Task: estimate the r2SCANh result for rutile ZnF$_2$ [P4$_2$/mnm].
Answer: calculated least direct gap 5.55 eV
As measured, it has a band gap of 7.0 eV.